HISS predicts that intermetallic AgAl₃(100) surface (P4/nmm) (t_film = 7.2 Å) (remark: doubtful) has a near-Fermi-level density of states (DOS, window half-width ≈ 0.2 eV) of 0.318 states/eV per atom. DFT (PBEsol) gives intermetallic Ag₄Cu (C2/m) a near-Fermi-level density of states (DOS, window half-width ≈ 0.2 eV) of 0.263 states/eV per atom. r2SCAN+rVV10 predicts that Ni5Si (P-62m) has a near-Fermi-level density of states (DOS, window half-width ≈ 0.2 eV) of 1.205 states/eV per atom. MVS gives the scandium niobium silicide ScNbSi (P4/nmm) a near-Fermi-level density of states (DOS, window half-width ≈ 0.2 eV) of 0.915 states/eV per atom. hybrid DFT (HSE06) predicts that the (100) surface of RhCo8 (I4/mmm) (3.7 Å film) has a near-Fermi-level density of states (DOS, window half-width ≈ 0.2 eV) of 0.204 states/eV per atom, a spin polarization near the Fermi level of 5.16 % and a largest on-site spin moment of 2.266 Bohr magnetons. optB88-vdW predicts that the (001) surface of CaPdCd (Pnma) (8.4 Å film) (remark: doubtful) has a near-Fermi-level density of states (DOS, window half-width ≈ 0.2 eV) of 0.546 states/eV per atom. DFT (PBEsol) predicts that the (010) face of lanthanum gold germanide LaAu₃Ge (Cm) (t_film = 6.5 Å) has a near-Fermi-level density of states (DOS, window half-width ≈ 0.2 eV) of 0.529 states/eV per atom. DFT (r2SCAN) predicts that intermetallic MnCo₃Ga₂(010) surface (Cmmm) (t_film = 5.9 Å) has a near-Fermi-level density of states (DOS, window half-width ≈ 0.2 eV) of 0.498 states/eV per atom, a spin polarization near the Fermi level of -4.88 % and a largest on-site spin moment of 3.128 Bohr magnetons.